First-principles data

Within rev-vdW-DF2, the band of the bend of OH bonded to Hf and Si (mixed with the Si-O stretch of OH bonded to Si; one mode per cell) at the reacting site before the step O-H* + O-Hf(OMe)3* → (O)2Hf(OMe)2* + MeOH (earlier: Hf(OMe)4 monomer binds at O-H and loses OMe as MeOH) on amorphous SiO₂ with 4.1 OH/nm² (1.5 nm² supercell) (remark: not checked against measurements; one small patch, and a learned potential made the glass) is found to have an IR intensity per cell with the field normal to the surface of 55 km/mol.
The band of the P-P stretch of PH2 bonded to P (one mode per cell) at the reacting site after the step PH3(g) + H* → PH2* + H2(g) (at a surface P atom; with one H on each dimer) on H-covered In₀.₅Ga₀.₅P(001) (2×2) (1.3 nm² supercell) was studied in r2SCAN+rVV10 (remark: not checked against measurements; the product may have lower forms), where its IR intensity per cell with the field normal to the surface equals 0.1 km/mol.
Within rev-vdW-DF2, the band of the antisymmetric deformation of CH3 bonded to C (2 modes per cell) at the reacting site after the step Si-H* + Si(nPr)(OMe)3 → Si-Si(nPr)(OMe)2* + MeOH on Si(100)-(2×1)-H phase with all dimers doubly occupied as H–Si–Si–H (1.2 nm² supercell) (remark: not checked against measurements; the product may have lower forms) is found to have an IR intensity per cell with the field normal to the surface of 3.9 km/mol.
The band of the symmetric N-H stretch of NH2 bonded to Hf and Si (one mode per cell) at the reacting site after the step N-Hf(NH2)(NMe2)2* + NH3 → N-Hf(NH2)2(NMe2)* + HNMe2 (earlier: Hf(NMe2)4 binds at N-H and loses NMe2 as HNMe2, then NH3 replaces the grafted group's NMe2 with NH2, releasing HNMe2) on (0001)-oriented β-Si₃N₄ with 6.0 NH₂ and 6.0 NH surface species per nm² (1.5 nm² supercell) was studied in rev-vdW-DF2 (remark: not checked against measurements; the product may have lower forms), where its IR intensity per cell with the field normal to the surface equals 0.0 km/mol.
The band of the O-H stretch of OH bonded to Hf (one mode per cell) at the reacting site before the step O-H* + Si2Cl6 → O-Si(SiCl3)Cl2* + HCl (SiCl3 = trichlorosilyl) on (-111) facet of monoclinic HfO₂ hydroxylated to 2.3 terminal and 2.3 bridging OH sites per nm² (1.3 nm² supercell) was studied in r2SCAN+rVV10 (remark: not checked against measurements), where its IR intensity per cell with the field normal to the surface equals 13 km/mol.
The band of the symmetric N-C stretch of CH3 bonded to N (one mode per cell) at the reacting site before the step NMe2* → MeN=CH2* + H* (earlier: NMe2 is adsorbed alone) on clean Mo(110) (1.1 nm² supercell) was studied in GGA-PBEsol (remark: not checked against measurements), where its IR intensity per cell with the field normal to the surface equals 6.5 km/mol.
The band of the antisymmetric Zn-O stretch of O bonded to Hf and two Zn (one mode per cell) at the reacting site before the step O-HfCl3* + H2O → O-HfCl2(OH)* + HCl (earlier: HfCl4 binds at O-H and loses Cl as HCl) on amorphous InGaZnO₄ with 6.9 OH/nm² (1.2 nm² supercell) was studied in rev-vdW-DF2 (remark: not checked against measurements; one small patch, and a learned potential made the glass; other bonds also changed, which the equation doesn't show), where its IR intensity per cell with the field normal to the surface equals 1.6 km/mol.
The band of the bend of OH bonded to two Al (mixed with the antisymmetric Mo-F stretch of F bonded to Mo; the 7th highest in wavenumber of 7 such; one mode per cell) at the reacting site before the step O-H* + (O)2MoF4* → (O)3MoF3* + HF (earlier: MoF6 binds at O-H and loses F as HF, then the grafted group loses F as HF to another O-H) on hydroxylated alpha-Al₂O₃ (0001) carrying 15.3 × 10¹⁴ bridging OH/cm² (1.4 nm² supercell) was studied in rev-vdW-DF2 (remark: not checked against measurements; less sure, as it couples to atoms that were held), where its IR intensity per cell with the field normal to the surface equals 0.6 km/mol.
Within GGA-PBEsol, the band of the umbrella of CH3 bonded to C (mixed with the wag of CH2 bonded to C and N; one mode per cell) at the reacting site after the step Ge-H* + Hf(NEtMe)4 → Ge-NEtMe* + HfH(NEtMe)3 on Ge(100)-(2×1)-H phase with all dimers doubly occupied as H–Ge–Ge–H (1.3 nm² supercell) (remark: not checked against measurements; the product may have lower forms) is found to have an IR intensity per cell with the field normal to the surface of 12 km/mol.
The band of the Mo-O stretch of O bonded to Mo (one mode per cell) at the reacting site after the step O-H* + MoO2Cl2 → O-MoO2Cl* + HCl on hydroxylated m-ZrO₂(001) with 7.5 bridging OH/nm² (1.1 nm² supercell) was studied in r2SCAN+rVV10 (remark: not checked against measurements; the product may have lower forms), where its IR intensity per cell with the field normal to the surface equals 80 km/mol.
Within GGA-PBEsol, the band of the skeletal bend at Ru bonded to C and 9 Ru (mixed with the skeletal bend at CH2 bonded to C and three Ru; antisymmetric Ru-C stretch of CH2 bonded to C and three Ru; 2 modes per cell) at the reacting site after the step ZnEt* → Zn* + Et* (earlier: ZnEt2 dissociates at its bond to Et) on clean Ru(0001) (1.0 nm² supercell) (remark: not checked against measurements; the product may have lower forms) is found to have an IR intensity per cell with the field normal to the surface of 0.0 km/mol.